[r²SCAN] magnesium rhodium hydride Mg₂RhH₅ (space group P4/nmm, No. 129): electrons per atom (filled shells, Rh 4d) = 8.6, band centre from the valence band top (filled shells, Rh 4d) = -3.80 eV, electrons per atom (filled shells, H 1s) = 1.4, band centre from the valence band top (filled shells, H 1s) = -5.44 eV
[r²SCAN] Am2O2Br (space group C2/m): plasma frequency = 0.36 eV, rms Fermi velocity = 0.53 ×10⁵ m/s, resistivity times mean free path = 231 ×10⁻¹⁶ Ω m², lowest plasma frequency = 0.17 eV, highest plasma frequency = 0.43 eV, resistivity times mean free path along best axis = 159 ×10⁻¹⁶ Ω m²